First-principles data

Calculations on the second transition state in the aqueous oxidation of the Si-Si bond of Si(SiH3)(OH)2-SiH3 (a cluster model of silicon) by HO2⁻ (3 further explicit waters, etchant at 1 mol/L, multistep oxidation; at this point: Si-O forms, Si-Si breaks, O-O breaks and 3 H transfers) with B3LYP-D4/C-PCM yield a Si-Si distance (bond to the leaving group) of 2.483 Å and a magnitude of the imaginary frequency of 220 cm-1.